DFT results

crystal  space group  method  result
monoclinic Li$_2$PbSe$_4$Th  P2/m  GGA-PBEsol  average volume per atom 24.5 A^3/atom
triclinic Al$_4$BrClI$_2$S$_4$  P1  r2SCAN+D3(BJ)  lowest q = 0 optical phonon frequency ν$_{opt}$ (minus sign if imaginary) 34.38 1/cm